Simulation summary

At the HSE06 on r2SCAN geometries level, a Zn atom (bonded to 5 O; 3.97 Å from the defect) at interstitial H (charge -1; as a hydroxyl; nearest metals Ga at 2.5 Å, Ga at 2.6 Å, Ga at 2.6 Å, Ga at 2.6 Å and In at 2.6 Å) in amorphous In-Ga-Zn oxide (In:Ga:Zn = 1:2:1) (remark: such values missed their lab check; a learned potential made the glass; metals trap two of the electrons, and in HSE06 such forms are almost never as stable as charge +1) shows an electric quadrupole interaction constant C_Q(⁶⁷Zn) of 21.7 MHz. At the ωB97X-D3(BJ) level, gaseous Sn(allyl)2⁻ (doublet, rearranged, anion of: bis(allyl)tin) shows a zero-point vibrational energy (ZPVE) of 3.759 eV. According to hybrid DFT (HSE06), near-interface Hf interstitial in the m-HfO₂(001)/a-SiO₂ stack (amorphous SiO₂ layer, 1.1 Å away from interface 2, bonded to 5 oxygen atom(s) when the charge is +4 and 6 when it is -2) (remark: one site in one model; the defect moves or rebonds away from this site; this method missed its lab check) has an isotropic HFCC (29Si) of the atom with the largest spin population, charge state +1 of -1341.1 MHz. At the r2SCAN+rVV10 level, polar orthorhombic (Pca21) Hf0.5Zr0.5O2 with Ba on 6.25% of the cation sites and compensating vacancies on 3.12% of the O sites ((111) film at -2% biaxial strain, one quasi-random Hf15Zr15Ba2O62 cell) shows a mass density of 8.265 g/cm^3 and an effective polar phonon frequency of 304 cm-1.